formula & case & theory & remark & result \\
\hline
one Re atom on free-standing monolayer 1T-SnS2 with one S vacancy in the upper face & where it lands from above & r2SCAN+rVV10 & this method missed its lab check & signed height from the midplane of the layer, positive above 1.76 Å \\
one He atom on free-standing monolayer h-BN with a 16-atom hole (four rings, fused as in pyrene) whose 10 rim atoms each carry one H & the relaxed defect's two sides differ, and one is called the upper, in its physisorption well on the upper side & r2SCAN+rVV10 & - & z coordinate above the sheet's mid-plane 0.36 Å; lateral offset from the center of the defect 1.05 Å; Bader charge on He 0.00 e; closest He···H contact distance between guest and sheet 2.70 Å; maximum displacement d$_{max}$ of any atom in the sheet 0.07 Å; M$_{tot}$ (spin) 0.00 Bohr magnetons \\
isolated Ca atom on free-standing monolayer octahedral (1T) PtSe$_2$ with one Pt site vacant & adatom site after deposition from below & r2SCAN+rVV10 & this method missed its lab check; the atom pulls one of the sheet's from its place & signed height from the midplane of the layer, positive above -0.95 Å \\
single N atom on free-standing 1L h-BN with a 21.8° 5–7 tilt grain boundary and B–B bonds & deposited from below, landing site, relaxed defect's faces inequivalent (one called upper) & r2SCAN+rVV10 & - & z coordinate above the sheet's mid-plane -1.37 Å; Bader charge on N -1.57 e; magnetic moment in the PAW sphere of N 0.64 Bohr magnetons; closest N···B contact distance between guest and sheet 1.43 Å; maximum displacement d$_{max}$ of any atom in the sheet 1.49 Å; M$_{tot}$ (spin) 1 Bohr magnetons \\